β-BiI (C2/m) (+1.5% [100] uniaxial strain) was studied in PET-OMat-S+D3(BJ) (machine-learned potential), where its energy relative to the unstrained cell equals 0.368 meV/atom and its uniaxial stress, positive in tension equals 0.192 GPa.
ZrNbN₂ (P3m1) (under +2.25% shear between [11̄00] and [0001]) was studied in DFT (PBE) (remark: doubtful: it includes the strain energy of another functional's geometry), where its energy relative to the unstrained cell equals 0.873 meV/atom.
Sn7Si (P3m1) (+1.5% biaxial strain in the (0001) plane, other dimensions held) was studied in r2SCAN meta-GGA, where its energy relative to the unstrained cell equals 5.096 meV/atom and its mean in-plane stress, positive in tension equals 1.544 GPa.
Within GFN1-xTB (tight binding), SiGe (P3m1) (+1% uniaxial strain along [1-100], other dimensions held) is found to have an energy relative to the unstrained cell of 0.927 meV/atom and a uniaxial stress, positive in tension of 1.281 GPa.